At the PET-OMat-S (machine-learned potential) level, alpha-quartz SiO2 (space group P3121) (-0.5% biaxial strain in the (0001) plane) shows a strain-induced change in total energy of 0.201 meV per atom and an average in-plane normal stress (+ tensile, − compressive) of -0.480 GPa.
According to CHGNet 0.3.0+D3(BJ) (machine-learned potential), beta-GaSe (space group P63/mmc) (+2.4% biaxial strain in the (0001) plane) has a strain-induced change in total energy of 6.402 meV per atom and an average in-plane normal stress (+ tensile, − compressive) of 1.688 GPa.
At the PET-MAD-S 1.6 (machine-learned potential) level, LaYScAlO₆ (space group R3) ((10-10) plane strained biaxially by +0.8%) shows a strain-induced change in total energy of 1.396 meV per atom and an average in-plane normal stress (+ tensile, − compressive) of 2.342 GPa.
According to PBEsol, InGa₂Al₃As₆ (space group Pm) (+3% shear deformation between [010] and [001]) has a strain-induced change in total energy of 2.203 meV per atom and a shear stress of 0.994 GPa.
According to PET-OMat-S (machine-learned potential), ScGaAl₆N₈ (space group C2/m) ((100) plane strained biaxially by -1.5%) has a strain-induced change in total energy of 5.263 meV per atom and an average in-plane normal stress (+ tensile, − compressive) of -6.548 GPa.
At the PET-OMat-S (machine-learned potential) level, NaGdO2 (space group I41/amd) (+3% biaxial strain in the (001) plane) shows a strain-induced change in total energy of 14.97 meV per atom and an average in-plane normal stress (+ tensile, − compressive) of 5.386 GPa.
At the PBE level, Zn₂Sc₂O₅ (space group P6₃/mmc) ((11-20) plane strained biaxially by -1.5%) shows a strain-induced change in total energy of 3.854 meV per atom and an average in-plane normal stress (+ tensile, − compressive) of -3.084 GPa.
According to MACE-MPA-0 (machine-learned potential), SrCaAl₂O₆ (space group P4/mmm) (+0.75% [001] uniaxial strain) has a strain-induced change in total energy of 0.319 meV per atom and a uniaxial stress (+ tensile, − compressive) of 1.187 GPa.
According to PET-OMAD-S (machine-learned potential), Ca2Pb3Sn3 (space group P-4m2) (+1.5% biaxial strain in the (001) plane, other dimensions held) has a strain-induced change in total energy of 3.675 meV per atom and an average in-plane normal stress (+ tensile, − compressive) of 1.374 GPa.
According to LDA, MgZnO2 (space group P4/mmm) (-0.75% biaxial strain in the (001) plane) has a strain-induced change in total energy of 1.008 meV per atom and an average in-plane normal stress (+ tensile, − compressive) of -2.377 GPa.
At the r²SCAN level, AuAgHg₂ (space group Pmm2) ((001) biaxial strain, ε_∥ = -2.25%, ε_⊥ = 0) (remark: doubtful: it includes the strain energy of another functional's geometry) shows a strain-induced change in total energy of 38.33 meV per atom.
According to PBE, Ni₈GeSi₇ (space group Pm) (+3.6% [001] uniaxial strain) (remark: doubtful) has a strain-induced change in total energy of 5.770 meV per atom.